[optB86b-vdW] KNbO3 [Pm-3m]: isotropic shear modulus = 119 GPa, isotropic Young's modulus = 294 GPa, isotropic Poisson's ratio = 0.236, elastic constant C11 = 407 GPa, elastic constant C12 = 74.7 GPa, elastic constant C13 = 74.7 GPa; vs experimental value: C11 = 255 GPa (cubic, high-temperature cubic phase), C12 = 80 GPa (cubic, high-temperature cubic phase)